Computed values

Compound, Space group, System, Theory, Remark, Result
Ta3Nb3W4Mo2, I4/mmm, -, MACE-MPA-0 (machine-learned potential), -, cell volume per atom 17.0 Å³/atom
Hf₄SnC₂Bi, P-6m2, "neutral point defect Bi_Hf (site 1 of 2), pure-element reservoirs, 32-atom supercell", hybrid DFT (HSE06), doubtful: it includes the strain energy of another functional's geometry, defect formation enthalpy ΔHf 5.18 eV
Sc₅Ag₄In, P4/mmm, "neutral point defect V_Sc (site 3 of 3), simulation box of 40 atoms", r2SCAN+D3(BJ), -, mean density of states in a window of roughly ±0.4 eV centred on EF 0.818 states/eV per atom
In₂AlP₃, P3m1, -, hybrid DFT (HSE06), -, computed largest Eg near the Fermi energy 1.980 eV; computed HOMO-LUMO gap 1.980 eV